Simulation summary

W<sub>2</sub>Se<sub>2</sub>STe (Cm, #8); AM05 (remark: doubtful: it includes the strain energy of another functional's geometry); mixing energy relative to W<sub>2</sub>S<sub>3</sub>Te and W<sub>2</sub>Se<sub>3</sub>Te in the Imm2 structure 7.870 meV atom⁻¹